When C13H32Br2N2O2 (P1) is calculated with r²SCAN+rVV10, the number of electrons in occupied 2p states per C atom is 3.0, the carbon 2p band centre (filled states only, valence band top at zero) is -4.81 eV, the number of electrons in occupied 1s states per H atom is 0.6, the hydrogen 1s band centre (filled states only, valence band top at zero) is -5.17 eV, the number of electrons in occupied 2p states per O atom is 5.0 and the oxygen 2p band centre (filled states only, valence band top at zero) is -3.42 eV.
We ran r2SCAN meta-GGA on Ag7Au (Fm-3m) and found that its number of electrons in occupied 4d states per Ag atom is 9.9, its normalized first moment of the occupied Ag 4d projected density of states about E_F is -4.76 eV, its number of electrons in occupied 5d states per Au atom is 9.8 and its normalized first moment of the occupied Au 5d projected density of states about E_F is -4.34 eV.
We ran r2SCAN meta-GGA on BaSr7Ca5 (Imm2) and found that its number of electrons in occupied 5p states per Ba atom is 6.0 and its normalized first moment of the occupied Ba 5p projected density of states about E_F is -15.09 eV.
We ran r²SCAN+rVV10 on K2LaUS4 (P2/m) and found that its number of electrons in occupied 3p states per K atom is 6.0, its potassium 3p band centre (filled states only, valence band top at zero) is -15.08 eV, its number of electrons in occupied 5d states per La atom is 1.7, its number of electrons in occupied 4f states per La atom is 0.2, its lanthanum 4f band centre (filled states only, valence band top at zero) is -3.20 eV and its number of electrons in occupied 6d states per U atom is 2.0.
We ran r2SCAN meta-GGA on YMnSiN (P4/nmm) and found that its number of electrons in occupied 2p states per N atom is 4.2 and its normalized first moment of the occupied N 2p projected density of states about E_F is -4.28 eV.
When MgPtAuIn (P4mm) is calculated with r2SCAN meta-GGA, the number of electrons in occupied 5d states per Pt atom is 9.3, the normalized first moment of the occupied Pt 5d projected density of states about E_F is -3.28 eV, the number of electrons in occupied 5d states per Au atom is 9.7, the normalized first moment of the occupied Au 5d projected density of states about E_F is -5.06 eV, the number of electrons in occupied 5s states per In atom is 1.2 and the normalized first moment of the occupied In 5s projected density of states about E_F is -6.51 eV.
We ran r²SCAN+U on Ni2Fe3V(PO4)6 (R3) and found that its number of electrons in occupied 3p states per P atom is 1.0, its phosphorus 3p band centre (filled states only, valence band top at zero) is -5.24 eV, its number of electrons in occupied 2p states per O atom is 5.1 and its oxygen 2p band centre (filled states only, valence band top at zero) is -3.07 eV.
We ran r²SCAN+rVV10 on C21H15NS2 (P-1) and found that its number of electrons in occupied 2p states per C atom is 2.8, its carbon 2p band centre (filled states only, valence band top at zero) is -4.96 eV, its number of electrons in occupied 1s states per H atom is 0.7, its hydrogen 1s band centre (filled states only, valence band top at zero) is -5.99 eV, its number of electrons in occupied 2p states per N atom is 3.5 and its nitrogen 2p band centre (filled states only, valence band top at zero) is -3.80 eV.
When Mn4FeCo3 (Immm) is calculated with r2SCAN meta-GGA, the number of electrons in occupied 3d states per Mn atom is 5.7, the normalized first moment of the occupied Mn 3d projected density of states about E_F is -2.79 eV, the number of electrons in occupied 3d states per Fe atom is 6.6, the normalized first moment of the occupied Fe 3d projected density of states about E_F is -3.10 eV, the number of electrons in occupied 3d states per Co atom is 7.8 and the normalized first moment of the occupied Co 3d projected density of states about E_F is -2.18 eV.
We ran r²SCAN+rVV10 on C14H16N2O4 (Pc) and found that its number of electrons in occupied 2p states per C atom is 2.7, its carbon 2p band centre (filled states only, valence band top at zero) is -4.45 eV, its number of electrons in occupied 1s states per H atom is 0.6, its hydrogen 1s band centre (filled states only, valence band top at zero) is -5.11 eV, its number of electrons in occupied 2p states per O atom is 4.7 and its oxygen 2p band centre (filled states only, valence band top at zero) is -3.04 eV.
We ran r²SCAN+U on BaMnAsO6 (P312) and found that its number of electrons in occupied 4p states per As atom is 1.1, its normalized first moment of the occupied As 4p projected density of states about E_F is -5.12 eV, its number of electrons in occupied 2p states per O atom is 4.9 and its normalized first moment of the occupied O 2p projected density of states about E_F is -2.44 eV.
We ran r2SCAN meta-GGA on Hf2CrAl3 (R-3m) and found that its number of electrons in occupied 5d states per Hf atom is 3.1, its normalized first moment of the occupied Hf 5d projected density of states about E_F is -2.12 eV, its number of electrons in occupied 3d states per Cr atom is 5.1, its normalized first moment of the occupied Cr 3d projected density of states about E_F is -2.42 eV, its number of electrons in occupied 3p states per Al atom is 2.4 and its normalized first moment of the occupied Al 3p projected density of states about E_F is -3.67 eV.
When Bi4GeTe7 (P-3m1) is calculated with r²SCAN+rVV10, the number of electrons in occupied 5s states per Te atom is 1.9, the tellurium 5s band centre (filled states only, valence band top at zero) is -10.86 eV, the number of electrons in occupied 5p states per Te atom is 4.3 and the tellurium 5p band centre (filled states only, valence band top at zero) is -2.37 eV.
When RhNbO4 (I4_1md) is calculated with r2SCAN meta-GGA, the number of electrons in occupied 4d states per Rh atom is 7.2, the rhodium 4d band centre (filled states only, valence band top at zero) is -2.85 eV, the number of electrons in occupied 4d states per Nb atom is 2.5, the niobium 4d band centre (filled states only, valence band top at zero) is -5.34 eV, the number of electrons in occupied 2p states per O atom is 4.8 and the oxygen 2p band centre (filled states only, valence band top at zero) is -4.51 eV.
We ran r²SCAN+U+rVV10 on K5TiCl8 (Cmmm) and found that its number of electrons in occupied 3p states per K atom is 6.0, its potassium 3p band centre (filled states only, valence band top at zero) is -12.65 eV, its number of electrons in occupied 3d states per Ti atom is 2.4, its number of electrons in occupied 3p states per Cl atom is 5.7 and its chlorine 3p band centre (filled states only, valence band top at zero) is -2.56 eV.
When Sr(BF4)Br (Pmn2_1) is calculated with r2SCAN meta-GGA, the number of electrons in occupied 2p states per B atom is 0.8, the boron 2p band centre (filled states only, valence band top at zero) is -7.89 eV, the number of electrons in occupied 4p states per Br atom is 5.7, the bromine 4p band centre (filled states only, valence band top at zero) is -1.45 eV, the number of electrons in occupied 2p states per F atom is 5.6 and the fluorine 2p band centre (filled states only, valence band top at zero) is -5.63 eV.